## non-crystalline In-Zn oxide of metal composition In:Zn = 2:1, O atom (bonded to 2 In and 2 Zn; 3.95 Å from the defect) at an O vacancy (charge 0; the missing O was bonded to 3 In and 1 Zn; nearest metals In at 1.2 Å, In at 2.2 Å, In at 2.4 Å, Zn at 2.6 Å and In at 3.6 Å)
DFT (r2SCAN) results
remark: not checked against measurements; a learned potential made the glass; it may ionize in a larger cell; with the core hole its sign may differ
initial-state contribution to the O 1s binding energy shift from the average over O atoms in the defect-free film: -0.07 eV
initial-state contribution to the O 1s binding energy shift, referenced to the same atom with no defect present: 0.02 eV

## uncovered GaN(10-10), band of the antisymmetric Ga-N stretch of N bonded to three Ga and Mo (mixed with the Ga-N stretch of N bonded to three Ga and Mo; the 2nd highest in wavenumber of 3 such; one mode per cell) at the reacting site after the step MoO2Cl2 → MoO2Cl* + Cl*, 1.0 nm² supercell
rev-vdW-DF2 results
remark: not checked against measurements; the product may have lower forms
absolute IR intensity A per cell (E-field perpendicular to the surface): 17 km/mol

## low-cristobalite SiO<sub>2</sub>(101) (single-silanol coverage: 4.9 nm⁻²), band of the O-H stretch of weakly hydrogen-bonded OH bonded to Si (the lower in wavenumber of 2 such; one mode per cell) at the reacting site after the step O-H* + MoCl5 → O-MoCl4* + HCl, 1.6 nm² supercell
DFT (PBEsol) results
remark: such values missed their lab check in r2SCAN+rVV10; the product may have lower forms
vibrational frequency in the harmonic approximation: 3480 cm⁻¹

## a single W adatom on two layers of pseudomorphic Cu on Rh(111)
RPBE results
remark: the same calculation in r2SCAN+rVV10 missed its lab check on metal adatoms; the adatom is metastable, as it's lower once it enters or rearranges the surface; it's partly embedded in the top layer; the program warned about an electronic state; functionals disagree on its spin; the added element's arrangement is assumed
adsorption energy referenced to the isolated gas-phase atom (negative if bound): -2.722 eV

## Al3Hf (I4/mmm), free-standing 1.41 nm thick (112) film, D022 structure, 6 atomic layers, 300 K, current along [11-1]
PBEsol + non-self-consistent spin-orbit coupling on rescaled r²SCAN geometries results
remark: not checked against measurements
ballistic electrical conductance per unit width with a rigid -0.2 eV shift of the Fermi level: 6.72 G₀/nm
ballistic electrical conductance per unit width with a rigid -0.1 eV shift of the Fermi level: 6.42 G₀/nm
ballistic electrical conductance per unit width with a rigid +0.1 eV shift of the Fermi level: 6.75 G₀/nm
ballistic electrical conductance per unit width with a rigid +0.2 eV shift of the Fermi level: 6.17 G₀/nm

## the gas-phase dissociative electron attachment e⁻ + Ti(NHtBu)(OMe)3 → Ti(NHtBu)(OMe)2⁻ + OCH3
PBE0-D3(BJ)//ωB97X-D3(BJ) results
remark: not checked against measurements; a ground state's spin is unsure
minimum energy thermochemically required for the reaction at 0 K: 4.03 eV

## reactant complex of the gas-phase abstraction Cu(dmap)2 + OH → Cu(CH3N(CH3)CH2C(CH3)O)(dmap) + H2O, singlet; dmap: 1-dimethylamino-2-propoxide
ωB97M-V//ωB97X-D3(BJ) results
remark: not checked against measurements
H − H(separated reactants) at 298 K: -84.1 kJ/mol

## amorphous In-Ga-Zn oxide (In:Ga:Zn = 1:1:4), O atom (bonded to 4 Zn; 3.24 Å from the defect) at an O vacancy (charge 0; the missing O was bonded to 4 Zn; nearest metals Zn at 1.6 Å, Zn at 1.7 Å, Zn at 1.8 Å, Zn at 1.8 Å and Ga at 3.5 Å)
DFT (r2SCAN) results
remark: such values missed their lab check; a learned potential made the glass
¹⁷O C_Q: 2.26 MHz
EFG asymmetry parameter η: 0.57

## Cl_O defect in a-Ga-Zn-O (Ga/Zn = 1/2), E<sub>F</sub> at CBM, vs. ½Cl<sub>2</sub> and ½O<sub>2</sub>, original O-site coordination: 1 Ga (1.85 Å) + 3 Zn (2.01, 2.01, 2.10 Å)
DD-PBE0 results
remark: a learned potential made the glass; not checked against measurements; one site in one model; may include the glass's own relaxation; the ion has left its site, so it's more like an interstitial near a neutral vacancy
energy required to form the defect in charge state -1: 1.65 eV

## gallium monophosphide, interstitial beryllium diffusion, path: the lowest for long-range travel, charge +2
DFT (r2SCAN) results
remark: not checked against measurements
diffusion barrier: 0.97 eV
volume of migration, defined as +∂E<sub>m</sub>/∂p: -0.9 Å³
strain derivative of the migration barrier for biaxial strain in the (001) plane (tensile positive), minimum over orientations: 1 meV/%
rate of change of the diffusion barrier with equibiaxial tensile strain in the (001) plane, highest value over orientations: 8 meV/%
minimum strain derivative of the migration barrier over orientations, uniaxial stress along [110] (tensile strain positive): -18 meV/%
(∂E<sub>m</sub>/∂ε)_max over orientations, uniaxial stress along [110], tension positive: 21 meV/%

## sinoite (disilicon dinitride oxide), bismuth substitutional on silicon, overall spin moment 1 μB when the defect charge is 0, 0 μB when it is -1
r²SCAN + one-dimensional multiphonon theory with HSE06 coupling results
remark: other routes probably dominate; depends on where the coupling is taken; such values missed their lab check badly, and real capture can be far faster
hole capture cross section by direct multiphonon emission at 300 K for the defect in charge state -1: 8e-15 cm²

## Al8SbAs7 (F-43m), Sn on As's site, an ordered alloy, on the 24g site with 4 Al neighbours at a mean 2.47 Å
r²SCAN with HSE06 band edges results
remark: this method missed its lab check on levels
zero-phonon line (ZPL) for hole capture at q = -1: 0.85 eV
relaxation energy E<sub>rel</sub> (hole capture, initial charge -1): 0.18 eV
crossing-point barrier for nonradiative multiphonon hole capture by the center in charge state -1: 0.65 eV

## V_O–2H complex near the o-Hf<sub>0.5</sub>Zr<sub>0.5</sub>O<sub>2</sub>(100)/a-Al<sub>2</sub>O<sub>3</sub> interface, within non-crystalline Al<sub>2</sub>O<sub>3</sub>, 0.0 Å from interface no. 1
HISS results
remark: one site in one model; a metastable level in HSE06; the glass itself may hold the carrier; the same calculation in HSE06 missed its lab check
ε(0/-1) − E<sub>VBM</sub> (orthorhombic Hf<sub>0.5</sub>Zr<sub>0.5</sub>O<sub>2</sub>): 5.96 eV
ε(-1/-2) − E<sub>VBM</sub> (orthorhombic Hf<sub>0.5</sub>Zr<sub>0.5</sub>O<sub>2</sub>): 6.02 eV

## a single F adatom on bare InP(110)
r²SCAN+rVV10 results
minimum adatom–In distance at the TS of the lowest-barrier hop: 2.24 Å
saddle-point height over the outermost atom of the clean surface, lowest-energy hopping path: 0.32 Å
atoms-in-molecules (AIM) charge at the saddle point of the minimum-barrier hop: -0.79 e
magnitude of the adatom's Hirshfeld magnetic moment (spin only) at the easiest hop's transition state: 0.00 μ_B

## β-Si3N4(0001) with 6.0 OH and 6.0 NH per nm², Ti atom (in C8H25N4Ti; bonded to 4 N, and to O of the surface) of reacted Ti(NMe2)4 (turned into C8H25N4Ti (with H from the slab, on O)), coverage 0.67 per nm²
r²SCAN ΔSCF on r²SCAN+rVV10 geometries results
remark: not checked against measurements; the surface is metastable, as it has a lower form; other products may be lower; less sure for a transition metal in a compound
core-level Ti 2p3/2 binding-energy shift (relative to Ti bonded to 4 N in gaseous Ti(NMe2)4): 0.66 eV
initial-state part of the Ti 2p3/2 shift (relative to Ti bonded to 4 N in gaseous Ti(NMe2)4): 1.53 eV
final-state (screening) part of the Ti 2p3/2 shift (relative to Ti bonded to 4 N in gaseous Ti(NMe2)4): -0.87 eV

## H<sub>3</sub>PO<sub>4</sub>-promoted hydrolysis of the Si-O linkage of Si(OH)F<sub>2</sub>-OH in water, associative pathway, 3 additional explicit waters, etchant concentration 1 mol/L
ωB97M-V/C-PCM//B3LYP-D4 results
remark: this method missed its lab check
ΔG of TS1 for Si-O bond formation at 25 °C with respect to the separate reactants: 39.7 kJ/mol
ΔG of the first intermediate (adduct) vs. separated reactants at 25 °C: 47.9 kJ/mol
G(TS2) − G(separated reactants) for H transfer at 25 °C: 42.2 kJ/mol
ΔG(INT3, adduct) vs. separated reactants at 25 °C: 25.3 kJ/mol
G<sub>rel</sub> of the 4th TS (Si–O bond-breaking step, 25 °C, separated reactants as reference): 29.4 kJ/mol
free energy of the product complex with respect to the isolated reactants at 25 °C: 9.3 kJ/mol

## MoI4 adsorbed on Mo(110) precovered with 5.3 I per nm², 1.12 nm² cell
r²SCAN+rVV10//rev-vdW-DF2 results
remark: the same calculation in rev-vdW-DF2 missed its lab check on clean surfaces; an adsorbed state may be short-lived
surface binding energy of the adsorbate, E<sub>b</sub> (negative if bound): -0.69 eV

## H_i in the interfacial region of SiO<sub>2</sub> on Si(111), distance to interface 1 = 0.1 Å, in a-SiO<sub>2</sub>, CN(Si) = 2 at q = +1, CN(Si) = 1 at q = -1
HISS results
remark: one site in one model; its rebonding leaves an atom further out short of a bond; the same calculation in HSE06 missed its lab check
effective correlation energy U (negative for negative-U behavior), charge state 0: -0.08 eV

## InAs:Sn (F-43m, [Sn] = 1.1×10²¹ cm⁻³, 6.25% of the As sublattice), regular array of uncharged dopant atoms, r2SCAN+rVV10-optimized cell of the undoped host, spin-orbit effects omitted
HSE06 on r²SCAN geometries results
remark: not checked against measurements
free-hole density normalized to the dopant density (p/N<sub>dop</sub>): 1
theoretical bandgap of the undoped material: 0.377 eV

## a bilayer of α-In2Se3-type In2S3 (fourfold side up) on α-In2Se3-type In2S3 (fourfold side down) in AbBcA BaCcB stacking, under a vertical pressure of 4 GPa, sites lettered from the bottom, anions in capitals
rev-vdW-DF2 results
remark: not checked against measurements; a layer's own planes slip at some shifts, so it may keep its form only by symmetry
energy of the valence band top measured from the vacuum level above: -5.273 eV
vacuum-aligned CBM (top-side vacuum reference): -4.694 eV

## Zn and Ti co-doped wurtzite AlN (16.7% and 16.7% of cation sites, respectively), (0001) layer under equibiaxial strain of -1%, one Al<sub>32</sub>Zn<sub>8</sub>Ti<sub>8</sub>N<sub>48</sub> special quasi-random cell, domain-wall-free polarity inversion through the h-BN-like layered structure
DFT-LDA results
remark: not checked against measurements
polarization switching barrier: 371.7 meV per formula unit
energy offset of the reversed-polarization state from the starting state, without dopant migration: -2.4 meV per formula unit
spontaneous polarization P<sub>s</sub> (half the switched charge along c): 135.3 μC cm⁻²

## ruthenium monosilicide (Pm-3m, No. 221), constant hydrostatic P = 4 GPa, tension ∥ [111], other σ<sub>ij</sub> relaxed, σ and ε referenced to the state under P alone
DFT (r2SCAN) results
remark: past the first instability in r2SCAN
Cauchy stress at 10% tensile strain: 18.4 GPa
Cauchy stress at 12.5% tensile strain: 20.7 GPa
Cauchy stress at 15% tensile strain: 22.1 GPa
Cauchy stress at 17.5% tensile strain: 22.9 GPa
Cauchy stress at 20% tensile strain: 23.3 GPa
Cauchy stress at 22.5% tensile strain: 23.5 GPa

## amorphous phase of In-Ga-Zn-O with 4:1:1 cation stoichiometry, O atom (bonded to 4 In at 2.23 to 2.31 Å), defect-free quenched configuration #7
DFT (r2SCAN) results
remark: such values missed their lab check; a learned potential made the glass
¹⁷O C_Q: -1.97 MHz
EFG asymmetry parameter η: 0.59

## amorphous Ga2O3, O atom (bonded to 3 Ga at 1.81 to 1.93 Å), defect-free, quenched sample 8
DFT (r2SCAN) results
remark: such values missed their lab check; a learned potential made the glass
¹⁷O C_Q: 5.16 MHz
EFG asymmetry parameter η: 0.34

## bare θ-TaN(0001), ending in Ta, C atom (in C6MoO6; bonded to O and Mo; one of 2 alike) of reacted Mo(CO)6 (split into C5MoO5 (on Ta) and CO (on Ta)), adsorbed at an areal density of 1.12/nm²
r²SCAN on r²SCAN+rVV10 geometries results
remark: the surface is metastable, as it has a lower form; other products may be lower
ground-state partial charge on C from Bader analysis: 0.87 e
Bader charge on C in the core-hole state, including the charge of the hole: 0.20 e
change in adsorbate Bader electron population from the ground state to the core-hole state (overestimates electron transfer): 0.95
spread of initial-state C 1s binding-energy shifts over like sites (maximum minus minimum): 0.12 eV

## elemental silicon, substitutional strontium, q = +1, S = 1/2, Sr relaxed off-site, no electron-phonon scattering, defect density 1e20 cm⁻³
r²SCAN + T-matrix and Boltzmann transport results
remark: this method missed its lab check on dopants that give free carriers; leaves out scattering by the defect's spin or reorientation; rough, as its spin state depends on the k-points; rough, as an atom is too loosely held to be harmonic
average phonon-defect relaxation rate 1/τ at 1 THz, mass mismatch only: 0.13 ns⁻¹
average phonon-defect relaxation rate 1/τ at 1.5 THz, mass mismatch only: 0.83 ns⁻¹
average phonon-defect relaxation rate 1/τ at 2 THz, mass mismatch only: 3.8 ns⁻¹
average phonon-defect relaxation rate 1/τ at 3 THz, mass mismatch only: 99 ns⁻¹
average phonon-defect relaxation rate 1/τ at 4 THz, mass mismatch only: 93 ns⁻¹
average phonon-defect relaxation rate 1/τ at 6 THz, mass mismatch only: 48 ns⁻¹

## hydroxylated m-HfO<sub>2</sub>(-111) surface with terminal OH, bridging OH and H<sub>2</sub>O coverages of 2.3, 2.3 and 2.3 nm⁻², O atom (bonded to C; accepting 2 H bonds from O) of intact adsorbed hexafluoroacetylacetone (enol), adsorbed at an areal density of 0.76/nm²
PBEsol ΔSCF on r²SCAN+rVV10 geometries results
remark: its lab check passed, but had no case like this; at best metastable, as a reacted form is lower; a bond of the surface opens
O 1s core-level binding energy (CLBE, from the surface's pre-adsorption vacuum level, aligned to one measured peak): 536.41 eV
O 1s CLS relative to the substrate component: 1.53 eV

## 4H-carborundum (P6<sub>3</sub>mc, No. 186), boron substitutional on carbon neighboring a gallium substitutional on silicon, 4H polytype, charge -1, spin 1/2, on the hexagonal site of Si and the quasi-cubic site of C, about Cs symmetry, nucleus: Ga with 3 C at 1.98 Å and 1 B at 2.12 Å, part of the defect, 2.12 Å from the atom with the most spin
PBEsol on HSE06 geometries results
remark: the isotropic part lacks core polarization
⁶⁹Ga isotropic hyperfine coupling: 81.7 MHz
b(⁶⁹Ga) (axial hf term, A∥ = a + 2b): 68.4 MHz

## gallium monoarsenide, arsenic-on-gallium antisite neighboring a boron substitutional on gallium, charge 0, atom: B with 4 As at 2.10 to 2.18 Å, part of the defect
r²SCAN ΔSCF results
remark: such values missed their lab check, which had only other elements; one k-point can split like atoms by about 0.3 eV
B 1s core-level binding energy shift relative to substitutional B on the Ga site in charge state 0: -0.27 eV
initial-state term of ΔE<sub>B</sub>(B 1s) (reference: B on the Ga site, defect charge 0): -0.24 eV
final-state component of the B 1s CLS (vs. B_Ga with q = 0): -0.03 eV

## elemental ruthenium (P6<sub>3</sub>/mmc, No. 194), tungsten impurity atom on the (0001) facet, unreconstructed vicinal (01-19) surface with alternating A and B steps, mean terrace width 10.5 Å, W adatom attached to the close-packed B step (triangular microfacet), one W per 8.1 Å of step length
DFT (PBEsol) results
remark: converged only to about 0.04 eV
change in work function (Φ − Φ<sub>clean</sub>): -0.09 eV

## protonolysis reaction SiHCl<sub>2</sub>CH<sub>3</sub>(g) + HCl(g) → SiHCl<sub>3</sub>(g) + CH<sub>4</sub>(g)
ωB97X-D3(BJ) results
activation entropy at 298 K and 1 bar relative to the separated reactants on the singlet surface: -147.9 J/(mol K)
ZPE contribution to ΔH‡ relative to the separated reactants on the singlet surface: 3.4 kJ/mol

## the reaction N2H4* → NH2NH* + H* on Ir(211) precovered with 1.6 (Cp) per nm², 1.82 nm² cell
RPBE//rev-vdW-DF2 results
remark: not checked against measurements
energy of reaction with all species adsorbed separately: -0.73 eV